Simulation summary

[r2SCAN+rVV10] a shorted capacitor of wurtzite AlN (0001) between RhAl(110) electrodes, 8 cation planes thick, CsCl-type RhAl strained to fit the film, abrupt single-domain model, polarized from bottom to top, with one N vacancy in the outermost layer at the top interface, one per 83 Å², neutral cell, planes counted from the interface that the polarization points away from (remark: not checked against measurements; the electrode is strained by up to 6.4%): ΔE_band relative to EF at cation plane no. 7 (defective − defect-free) = -0.12 eV, ΔE_band relative to EF at cation plane no. 8 (defective − defect-free) = -0.17 eV
[r2SCAN+rVV10] a shorted capacitor of polar (Pca21) Hf0.5Zr0.5O2 (001) between Ti-ended TiN(111) electrodes, 8 cation planes thick, ordered alloy, rock-salt TiN strained to fit the film, abrupt single-domain model, polarization counted from cubic fluorite, polarized from bottom to top, with one added H atom in the top electrode, one per 79 Å², neutral cell, planes counted from the interface that the polarization points away from (remark: not checked against measurements; the film became distorted at an interface): ΔE_band relative to EF at cation plane no. 7 (defective − defect-free) = -0.02 eV, ΔE_band relative to EF at cation plane no. 8 (defective − defect-free) = -0.01 eV
[r2SCAN+rVV10] a shorted capacitor of polar (Pca21) HfO2 (001) between IrAl(110) electrodes, 8 cation planes thick, CsCl-type IrAl strained to fit the film, abrupt single-domain model, polarization counted from cubic fluorite, polarized from bottom to top, with one O moved from the film's outermost layer into the electrode at the top interface, one per 79 Å², neutral cell, planes counted from the interface that the polarization points away from (remark: not checked against measurements): ΔE_band relative to EF at cation plane no. 7 (defective − defect-free) = -0.16 eV, ΔE_band relative to EF at cation plane no. 8 (defective − defect-free) = -0.08 eV